Calculations on the (100) surface of tetragonal Be2GeSiAs4 [I-4] with r2SCAN meta-GGA yield an adsorption energy of whole H2 in r2SCAN of -0.17 eV.
Calculations on the (001) surface of Cu2ZnSnS4 [I-42m] with HSE06, as a correction to r2SCAN+rVV10 yield an ionisation energy by HSE06 of 5.40 eV and an electron affinity by HSE06 of 4.21 eV. Experiment gives Cu2ZnSnS4 (I-4) an ionisation energy of 5.28 eV (single crystal, XPS).
Calculations on tetragonal MnGeO4 [I4_1md] with r2SCAN+U yield a bulk modulus of 250 GPa.
With r2SCAN meta-GGA, we obtain for the (010) surface of monoclinic CrTa11N12 [C2] a surface energy of 2.61 J/m2.
With r2SCAN meta-GGA, we obtain for the (110) surface of Mg2Rh3Ga [Cmmm] a surface energy of 1.94 J/m2.
With r2SCAN+U, we obtain for triclinic NaPr2MnTi2O9 [P1] a density of 5.66 g/cm³ and an energy above competing phases of 22 meV/atom.
With r2SCAN meta-GGA, we obtain for an isolated Pd solute atom in monoclinic ScZr5N6 [C2/m] a heat of solution of Pd of 1.48 eV, a heat of solution of Pd at saturation of 1.65 eV and a change of volume by one atom of Pd of 2.7 Å³.
Calculations on orthorhombic Al5Sb3Te3 [Pmm2] with r2SCAN meta-GGA yield an electronic permittivity by r2SCAN of 8.49.
With r2SCAN meta-GGA, we obtain for the (101) surface of low-temperature tetragonal La2CoO4 a surface energy of 1.08 J/m2.
With r2SCAN meta-GGA, we obtain for the (210) surface of cubic V6CoIr [Pm-3] a surface energy of 3.10 J/m2.
With r2SCAN meta-GGA, we obtain for orthorhombic HfZr2N4 [Cmcm] a formation energy of -1.77 eV/atom.
Calculations on rhombohedral AlSe [R3m] with r2SCAN meta-GGA yield an electronic permittivity by r2SCAN of 5.60.
Calculations on an isolated F solute atom in rhombohedral Hf4NbC5 [R-3m] with r2SCAN meta-GGA yield a heat of solution of F on C's site of -3.37 eV, a heat of solution of F on C's site at saturation of 1.23 eV and a change of volume by one atom of F on C's site of 4.7 Å³.
With r2SCAN meta-GGA, we obtain for FeB-type YCu [Pnma] a density of 5.89 g/cm³, an energy above competing phases of -39 meV/atom, a cohesive energy of 4.25 eV/atom and a states at Fermi level of 0.63 per eV per atom.
Calculations on Ruddlesden-Popper Ba2SnO4 with G₀W₀@r2SCAN yield a theoretical excess of the least direct gap over the band gap by G0W0, before the exciton of 0.38 eV.
With PET-OMATPES, in a cluster expansion on structures that the potential relaxed and DFT didn't, we obtain for cubic Fe5Co3 [Im-3m] an ordering energy by a learned potential's cluster expansion of 66 meV per atom.